First-principles data

* amorphous InGaZnO4 of low density (5.24 g/cm³), 12 O atoms (those within 4 Å of the defect) at interstitial H (charge -1; as H on metal; nearest metals In at 1.8 Å, In at 2.9 Å, Zn at 3.3 Å, In at 3.4 Å and Zn at 3.5 Å): r2SCAN (remark: not checked against measurements; a learned potential made the glass; usually not the lowest form at this charge; without the cell's charged background, about 0.2 eV higher per unit of positive charge) mean initial-state O 1s binding-energy shift (relative to the same atoms without the defect) -0.23 eV